First-principles data

[r²SCAN+rVV10 on rescaled r²SCAN geometries] IrO₂ in P4₂/mnm, one N atom captured by the Ir monovacancy, N next to 1 O, host O displaced off the lattice sites, including the vacancy's formation, N taken from NH3 with release of H2, removed Ir referred to the pure element (remark: not checked against measurements): solution energy without ZPE correction = 6.13 eV, solution energy E_sol with r²SCAN ZPE = 5.77 eV